First-principles data

a free-standing (001) film of 2 cation layers cut from polar orthorhombic (Pca21) HfO2, polar axis c, 1×2 cell, with 1 × (O²⁻ added on the positive face and O²⁻ taken off on the negative face) per 52 Å² cell, faces named by its polarization as cut by r2SCAN+rVV10 (remark: not checked against measurements; the film left that phase as it relaxed, and what it became depends on the search) -> excess stress per face along the cell's 5.01 Å edge (positive if tensile) -0.65 N/m, excess stress per face perpendicular to the cell's 5.01 Å edge (positive if tensile) 0.81 N/m, magnitude of the shear excess stress per face along the cell's 5.01 Å edge 2.15 N/m